* MoRu3Al2 (P4/mmm), Ge substituting for Al, 1 in 8: DFT-HSE06 density of states N(E) averaged over approximately EF ± 0.4 eV 0.363 states/eV per atom
* GaAl₂N₂As (P3m1), N_As⁰ center (site 2 of 2), 48-atom cell: BEEF-vdW density of states N(E) averaged over approximately EF ± 0.4 eV 0.086 states/eV per atom
* Ca₃Ag₇Zn₂ intermetallic (C2/m), V_Zn⁰ center, 36-atom cell: DFT-PBEsol density of states N(E) averaged over approximately EF ± 0.4 eV 0.477 states/eV per atom
* In₃Te₄ (indium telluride) (P4̄3m), Bi_In center, 1 in 12: DFT-r2SCAN density of states N(E) averaged over approximately EF ± 0.4 eV 0.330 states/eV per atom
* Sn₃Ge₂ (tin germanide) (I4̄m2), V_Sn⁰ center (site 1 of 3), 30-atom cell: DFT-r2SCAN density of states N(E) averaged over approximately EF ± 0.4 eV 0.211 states/eV per atom
* D022 TiAl₃, Sn_Ti center, 1 in 9: DFT-PBEsol density of states N(E) averaged over approximately EF ± 0.4 eV 0.424 states/eV per atom
* Pt₂S₂SeTe (Cm), V_Se⁰ center (site 1 of 2), 36-atom cell: HSEsol density of states N(E) averaged over approximately EF ± 0.4 eV 0.145 states/eV per atom
* Cr₂Co₃Ir₃ intermetallic (Fmmm): DFT-r2SCAN (remark: doubtful) density of states N(E) averaged over approximately EF ± 0.4 eV 0.793 states/eV per atom, spin polarization P close to the Fermi level -53.24 %, isotropic shear modulus μ (Hill approximation) 142.8 GPa, Hill-averaged Young's modulus 355.2 GPa, maximum spin magnetic moment on a single atom 2.866 Bohr magnetons, Poisson's ratio (Voigt–Reuss–Hill average) 0.244
* Cu2BiO4 (C2/c), Sb substituting for Bi, 1 in 4: DFT-HSE06 density of states N(E) averaged over approximately EF ± 0.4 eV 0.011 states/eV per atom, net magnetic moment of the simulation cell (spin only) 6 Bohr magnetons, maximum spin magnetic moment on a single atom 0.712 Bohr magnetons
* B11 TiAu (P4/nmm), Ca_Ti center, 1 in 16: DFT-PBEsol density of states N(E) averaged over approximately EF ± 0.4 eV 0.700 states/eV per atom
* Sc₂BiSe (scandium bismuth selenide) (R3m), V_Se⁰ center, 28-atom cell: vdW-DF2 density of states N(E) averaged over approximately EF ± 0.4 eV 0.691 states/eV per atom
* Al₃NiPt intermetallic (P3m1): DFT (LDA) density of states N(E) averaged over approximately EF ± 0.4 eV 0.238 states/eV per atom
* PtPd₉Zn₂ intermetallic (P4/mmm), Pt_Zn⁰ center, 48-atom cell: DFT-r2SCAN density of states N(E) averaged over approximately EF ± 0.4 eV 1.108 states/eV per atom
* V₁₃Mo₃ intermetallic (Amm2): r²SCAN+rVV10 density of states N(E) averaged over approximately EF ± 0.4 eV 1.308 states/eV per atom
* Nb₅WC₃ (niobium tungsten carbide) (P3m1), Mo_W center, 1 in 4: r²SCAN+rVV10 density of states N(E) averaged over approximately EF ± 0.4 eV 0.393 states/eV per atom
* IrCo14Ni (P4/mmm), Au substituting for Co (site 5 of 5), 1 in 28: DFT-r2SCAN density of states N(E) averaged over approximately EF ± 0.4 eV 0.819 states/eV per atom, spin polarization P close to the Fermi level -66.42 %, net magnetic moment of the simulation cell (spin only) 53.78 Bohr magnetons, maximum spin magnetic moment on a single atom 2.029 Bohr magnetons
* V4FeGe3 (C2/c): DFT-PBEsol density of states N(E) averaged over approximately EF ± 0.4 eV 0.869 states/eV per atom, spin polarization P close to the Fermi level -1.62 %, maximum spin magnetic moment on a single atom 1.768 Bohr magnetons
* YSc₂RhAl₃Si₂ (Amm2), V_Sc⁰ center, 36-atom cell: DFT-HSE06 density of states N(E) averaged over approximately EF ± 0.4 eV 0.200 states/eV per atom
* Pd₂₅Ge₉ (palladium germanide) (P3̄): DFT-HSE06 density of states N(E) averaged over approximately EF ± 0.4 eV 0.328 states/eV per atom
* Sr₃LaTaAl₃O₁₂ (Amm2), Ga_Al center (site 2 of 2), 1 in 6: HISS density of states N(E) averaged over approximately EF ± 0.4 eV 0.286 states/eV per atom
* Zr₄C₂NO (R3̄m), V_N⁰ center, 32-atom cell: DFT (LDA) density of states N(E) averaged over approximately EF ± 0.4 eV 0.296 states/eV per atom
* PdAu12Ag3 (P4/mmm), neutral Au vacancy (site 5 of 5), 32-atom cell: HSE12s density of states N(E) averaged over approximately EF ± 0.4 eV 0.246 states/eV per atom
* Hf2VC3 (I4/mmm), P substituting for C (next to 2 Hf and 4 V), 1 in 15: DFT-r2SCAN density of states N(E) averaged over approximately EF ± 0.4 eV 0.302 states/eV per atom
* GeSiC₃ (Cm), B_C center (site 6 of 6), 1 in 18: SCAN+rVV10 density of states N(E) averaged over approximately EF ± 0.4 eV 0.073 states/eV per atom
* Nb₃VRu₄ intermetallic (P4/mmm), Vac_Nb⁰ center (14-fold site), 32-atom cell: HSEsol density of states N(E) averaged over approximately EF ± 0.4 eV 0.535 states/eV per atom
* Ti2Rh2Ni2GaAl (P-4m2), neutral Al-on-Ga antisite, 32-atom cell: TM density of states N(E) averaged over approximately EF ± 0.4 eV 0.842 states/eV per atom
* ScTe₂ (scandium telluride) (C2/m), W_Sc center, 1 in 10: DFT-r2SCAN density of states N(E) averaged over approximately EF ± 0.4 eV 0.300 states/eV per atom
* Sc₂GeSe₄ (R3m), V_Sc⁰ center (site 1 of 2), 28-atom cell: rVV10 density of states N(E) averaged over approximately EF ± 0.4 eV 0.309 states/eV per atom
* Mg₄IrRhSn₂ intermetallic (P6̄m2), Co_Rh center, 1 in 4: BLYP density of states N(E) averaged over approximately EF ± 0.4 eV 0.419 states/eV per atom
* PdCuIn₄ intermetallic (I422), V_Pd⁰ center, 24-atom cell: WC (remark: doubtful) density of states N(E) averaged over approximately EF ± 0.4 eV 0.387 states/eV per atom
* ScRhSi₃ (scandium rhodium silicide) (Cmmm): DFT-PBEsol density of states N(E) averaged over approximately EF ± 0.4 eV 0.450 states/eV per atom
* Ti₈Al₂C₃N₃ (P3̄m1), Ga_Al center, 25% Ga: DFT-PBEsol density of states N(E) averaged over approximately EF ± 0.4 eV 0.321 states/eV per atom